Simulation summary

According to r2SCAN, MgPb2S2Se (P3m1) has a theoretical VBM–CBM gap of 0.8 eV.
According to PBEsol, zinc incorporated on the aluminum sublattice (Zn_Al) in Al2C3Ti5 MAX phase (1 in 8) has a density of electronic states g(E) within roughly 0.4 eV on either side of the Fermi level of 0.394 states/eV per atom.
According to TM, CN4Ti5 (I4/mmm) has a density of electronic states g(E) within roughly 0.2 eV on either side of the Fermi level of 0.383 states/eV per atom.
At the HSE06 level, the A15 wolfram (311) surface (5.9 Å film) shows a theoretical VBM–CBM gap of 0.0 eV. As measured, bulk W (β, Pm-3n) has a band gap of 0 eV (a metal, no gap).
At the r2SCAN+SOC level, the BiSb3Te6 (100) surface (Imm2) (6.5 Å film) (remark: doubtful) shows a density of electronic states g(E) within roughly 0.2 eV on either side of the Fermi level of 0.364 states/eV per atom.
According to PBEsol, the Co2In3 (0001) surface (P-3m1) (10.5 Å film) has an electron work function of 4.4 eV.
According to r2SCAN+SOC, the (100) surface of Hf5CN4 (C2/m) (13.9 Å film) has an electron work function of 3.9 eV.
According to HISS, bismuth incorporated on the selenium sublattice (Bi_Se) in CrS5SeTa2 (Cm) (1 in 4) has a total magnetic moment per cell of 8.998 μ_B and a highest spin magnetic moment among all atomic sites of 2.984 μ_B.
According to r2SCAN+rVV10, Ni substituting for Pd in SrPdIn4 (P21/m) (1 in 4) has a substitutional energy of 0.9 eV.
At the r2SCAN level, the Bi2HfMgNi2 (110) surface (I-42d) (6.5 Å film) shows a surface energy γ of 1.2 J/m².
According to r2SCAN+D3(BJ)-ATM, the ordered Mg0.4Zn0.6Se0.4Te0.6 (11-20) surface (R3m) (8.5 Å film) (remark: doubtful: it includes the strain energy of another functional's geometry) has a surface energy γ of 0.4 J/m².
At the WC level, A15 trichromium silicide shows a theoretical VBM–CBM gap of 0.0 eV. In the lab, it shows a band gap of 0 eV (A15, metallic, no gap).
At the SOGGA level, neutral carbon at an interstitial site (C_i) in In7Pd2Sc (I4/mmm) (30-atom cell) shows a density of electronic states g(E) within roughly 0.4 eV on either side of the Fermi level of 0.362 states/eV per atom.
At the PBEsol level, iridium incorporated on the cobalt sublattice (Ir_Co) (site 1 of 4) in Co4Fe6NiPt (P4mm) (25% Ir) (remark: doubtful: it relaxed to a cell whose proportions differ from the given one's by over 8%) shows a density of electronic states g(E) within roughly 0.4 eV on either side of the Fermi level of 1.059 states/eV per atom, a spin polarisation in the vicinity of the Fermi level of -39.86 %, a total magnetic moment per cell of 21.57 μ_B and a highest spin magnetic moment among all atomic sites of 2.822 μ_B.
At the PBEsol level, the (11-20) surface of CsSrBr3 (R3c) (8.4 Å film) shows a surface energy γ of 0.2 J/m².
According to r2SCAN, Sn substituting for In in Sr2AuIn6 (P-3m1) (1 in 36) (remark: doubtful: the k-mesh, or the interpolation on it, may be too coarse) has a lattice constant a of 6.683 angstrom, a lattice parameter c of 6.304 angstrom, an average distance from the dopant site to its 10 nearest neighbors of 3.298 angstrom and a ΔV_atom/V_atom of 0.174 %.